With ωB97X-D3(BJ), we obtain for the gas-phase silylation SiH2I2 + Si2Cl6 → SiH2ISiCl3 + SiCl3I a Si-Si distance (new bond in the first product) of 2.31 Å, a Si-Si Mayer bond order (new bond in the first product) of 0.92, a partial charge on the reaction-site silicon of the first product (Hirshfeld) of 0.19 e, an interatomic distance R(Si-I) of the newly created bond in the second product of 2.39 Å, a Mayer bond order of the new Si-I bond in the second product of 1.24 and a Si Hirshfeld charge (product 2) of 0.29 e.